First-principles data

## gaseous NbF5(thf), thf: tetrahydrofuran
PBE0-D3(BJ) results
shortest Nb–F bond distance between the central atom and a ligand: 1.837 angstrom
longest Nb–F distance from central atom to ligand: 1.873 angstrom
distance from the central Nb to the ligand O atom: 2.213 angstrom
IAO net atomic charge on the central niobium atom: 2.16 e
QTAIM charge on the central Nb: 3.15 e